Formula; Symmetry; Case; Theory; Remark; Result
Ca3Ga3Sn2VO14; P321, no. 150; -; PET-OMAD-S+D3(BJ) (machine-learned potential); -; "elastic stiffness coefficient c11 97.56 GPa; elastic stiffness coefficient c12 133.6 GPa; elastic stiffness coefficient c13 81.72 GPa; elastic stiffness coefficient c33 222.7 GPa; elastic stiffness coefficient c44 8.91 GPa"
Hg2Zn2S3Se; R3m; -; r²SCAN; -; conduction-band effective mass 0.08 m0
MnNiZn2; I4/mmm, no. 139; P = 3 GPa; PBEsol; -; net magnetization 0.85 Bohr magnetons per atom
ordered NaGaGe0.5Sn0.5; P-6m2, no. 187; -; SevenNet-l3i5 (machine-learned potential); without LO-TO splitting; highest optical phonon frequency at Γ 187 cm^-1
Y2Ni3MnGe4; P-4m2, no. 115; -1.6% biaxial strain parallel to (001); PBEsol; -; volume per atom 15.5 Å3/atom
MgCdCoAs2O8; P1, no. 1; -0.8% biaxial strain parallel to (001); PBEsol+DMFT; -; "largest paramagnetic-state d-shell local moment at long times 2.884 Bohr magnetons; instantaneous d-shell moment (maximum over sites) 2.908 Bohr magnetons"
RbFeGaF6; P312, no. 149; shear strain of +3.6% between the [0001] and [1-100] directions; PBEsol; -; net magnetization 0.44 Bohr magnetons per atom
TaIr2; Fd-3m; on the lattice of TaCo2; WC; -; average DOS within approximately ±0.2 eV of the Fermi level 0.849 states/eV per atom
P4Se2S3; C2/c, no. 15; -; r2SCAN+rVV10; doubtful; 589 nm extinction coefficient 0.819
Ti6MoFe; I4/mmm, no. 139; [001] axis strained by +2.25%, remaining dimensions unchanged; EAM (force field); -; "E_strain 3.382 meV per atom; tension-positive uniaxial stress 2.815 GPa"
RhAg2Cu2Al5; Cm, no. 8; -; PET-OMat-S (machine-learned potential); -; frequency of the lowest Γ-point optical mode (negative values denote imaginary frequencies) 72.43 cm^-1
Ta5Ru; C2/m, no. 12; -1.5% biaxial (001) strain at constant perpendicular cell length; BEEF-vdW; -; calculated band gap 0.00 eV
ordered Cs0.5Rb1.5PdH4; P-4, no. 81; P = 2 GPa; HSE06; -; (V − V0)/V0 -11.28 %
TiPo; P6_3/mmc, no. 194; -; PET-MAD-S 1.6 (machine-learned potential); -; heat of formation -0.02 eV atom⁻¹
VSn3S2Se6; P2/m; -; r2SCAN+rVV10; -; net magnetization 0.09 Bohr magnetons per atom
V2O; P-3m1, no. 164; lattice fixed to that of Ti2O; r²SCAN; -; "average DOS within approximately ±0.2 eV of the Fermi level 1.376 states/eV per atom; average vF 2.539 10⁵ m/s"